First-principles data

| Formula | Space group | System | Method | Remark | Result |
|---|---|---|---|---|---|
| amorphous indium gallium oxide with an atomic In:Ga ratio of 1:2 | - | In atom (with a share of the trapped electrons; neighbours O at 2.20, 2.20, 2.22 and 2.40 Å; nearest metal Ga at 2.91 Å; 1.76 Å from the defect) at an O vacancy (charge 0; the missing O was bonded to 1 In and 3 Ga; nearest metals In at 1.8 Å, Ga at 1.9 Å, Ga at 2.3 Å, Ga at 2.3 Å and Ga at 3.2 Å) | DFT (r2SCAN) | a learned potential made the glass | gain of s electrons in the atom's sphere (relative to the same atom without the defect) 0.18 |
| gas-phase dissociation MoCp2Cl2 → MoCpCl2 + Cp | - | - | ωB97M-V//ωB97X-D3(BJ) | not checked against measurements | bond dissociation energy at 0 K 2.54 eV |
| the aqueous cleavage of the Si-O bond of Si(OH)3-OC2H5 (a cluster model of deposited SiO2) by HF2⁻ | - | 3 further explicit waters, etchant at 1 mol/L, an alternative to the lowest path found, associative path | ωB97M-V/C-PCM//B3LYP-D4 | this method missed its lab check | Gibbs energy barrier at 25 °C (largest rise from the reactants or any minimum reached first) 51.7 kJ/mol |
| H3O⁺-mediated Si–N hydrolysis in the SiN_x cluster model Si(NHSiH3)(NH2)2-NHSiH3 in aqueous acid | - | 3 added explicit waters, c(etchant) = 1 mol/L, along the associative path | ωB97M-V/C-PCM//B3LYP-D4 | this method missed its lab check | Gibbs energy of the reactant complex relative to the separated reactants (25 °C) -18.0 kJ/mol; Gibbs energy of the first transition state relative to the separated reactants (Si-O forms, 25 °C) -2.9 kJ/mol; Gibbs energy of the first intermediate relative to the separated reactants (adduct, 25 °C) -13.1 kJ/mol; Gibbs energy of the second transition state relative to the separated reactants (3 H transfers, 25 °C) 6.8 kJ/mol; Gibbs energy of the second intermediate relative to the separated reactants (adduct, 25 °C) -55.4 kJ/mol; Gibbs energy of the third intermediate relative to the separated reactants (adduct, 25 °C) 10.5 kJ/mol |
| amorphous 4:2:3 indium-gallium-zinc oxide | - | In atom (with a share of the trapped electrons; neighbours O at 2.05, 2.16, 2.20, 2.31 and 2.42 Å; nearest metal Zn at 2.98 Å; 2.14 Å from the defect) at an O vacancy holding one H (charge -1; as H on metal; the missing O was bonded to 1 In, 1 Ga and 2 Zn; nearest metals In at 1.4 Å, In at 2.1 Å, In at 2.1 Å, Zn at 3.0 Å and Ga at 3.4 Å) | HSE06 on r2SCAN geometries | such values missed their lab check, which had only other elements; a learned potential made the glass; metals trap two of the electrons, and in HSE06 such forms are almost never as stable as charge +1 | quadrupole coupling C_Q of ¹¹⁵In -227 MHz; field-gradient asymmetry η 0.34 |
| dried amorphous SiO2, with strained, exposed Si and 1.4 free OH per nm² | - | C atom (bonded to 2 H, C and N; one of 2 alike) of intact adsorbed SiMe3(NEt2), coverage 0.69 per nm² | PBEsol ΔSCF on r2SCAN+rVV10 geometries | not checked against measurements; one small patch, and a learned potential made the glass; the surface is metastable, as it has a lower form | core-level C 1s binding-energy shift (relative to C bonded to 2 H, N and C in gaseous SiMe3(NEt2)) 0.61 eV |
| SiC | P63mc | P on Si's site at the stacking fault (4,1) on (0001), 4H polytype, Zhdanov numbers counted towards the Si face, charge +1, relative to its cubic site in the bulk on the polar fault's lower-energy side | r2SCAN (VASP) | not checked against measurements; uncertain by about 0.005 eV from the potential step across the fault | site energy (0.3 Å from the fault's middle towards the cation face, in cubic stacking) 0.101 eV; site energy (2.2 Å from the fault's middle towards the anion face, in cubic stacking) 0.036 eV; site energy (2.8 Å from the fault's middle towards the cation face, in hexagonal stacking) 0.177 eV; site energy (4.7 Å from the fault's middle towards the anion face, in cubic stacking) -0.003 eV; site energy (10.4 Å from the fault's middle towards the cation face, in hexagonal stacking) 0.114 eV |
| second transition state in the aqueous cleavage of the Zn-O bond of Zn(OH)(H2O)2-OGa(OH)2(H2O) (a cluster model of an oxide of In, Ga, Zn or Sn, such as IGZO or ITO) by F⁻ | - | 3 further explicit waters, etchant at 1 mol/L, a path on which the metal first binds the new group; at this point: Zn-O breaks | B3LYP-D4/C-PCM | - | Zn-O distance (bond to the leaving group) 2.919 Å; magnitude of the imaginary frequency 72 cm-1 |
| hydroxylated monoclinic HfO2(-111), with 2.3 terminal OH and 2.3 bridging OH per nm² | - | reaction O-H* + AlMe2Cl → O-AlMeCl* + CH4 (first ligand exchange), A_cell = 1.31 nm² | RPBE//r2SCAN+rVV10 | not checked against measurements | adsorption energy before reaction (negative if bound) -0.77 eV; reaction energy (from the separated reactants to the separated products) -2.25 eV; reaction energy (from the separated reactants to the separated products, at the best site found) -2.73 eV; reaction energy (from the separated reactants to the adsorbed products, before desorption) -2.17 eV; desorption energy of the gaseous product -0.08 eV |
| wurtzite GaN with 2.08% Zn on the cation sublattice and 2.08% O on the anion sublattice | - | cell and ions relaxed to zero stress, single Ga47ZnN47O SQS cell | hybrid DFT (HSE06) | the same calculation in r2SCAN+rVV10 missed its lab check | optical permittivity perpendicular to c 5.06; optical permittivity along c 5.20 |
| CCCCC* → CCC* + C2* on Si-terminated tetragonal MoSi2(112) | - | - | harmonic transition-state theory on r2SCAN+rVV10//rev-vdW-DF2 | the same calculation in rev-vdW-DF2 missed its lab check on barriers; the surface itself rearranges | log10 of the forward rate constant in s⁻¹ (200 °C) -9.1; log10 of the forward rate constant in s⁻¹ (300 °C) -5.1; log10 of the forward rate constant in s⁻¹ (400 °C) -2.3; log10 of the backward rate constant in s⁻¹ (300 °C, per site at unit coverages) -0.5 |
| Ir(111) surface with a 1/4 ML (2×2) oxygen overlayer in fcc hollow sites | - | reacted AlHMe2 (split into CH3Al (on Ir and O), H (on Ir) and CH3 (on O)), adsorption density 0.98 nm⁻² | r2SCAN on r2SCAN+rVV10 geometries | other products may be lower | work function with the adsorbate 5.02 eV |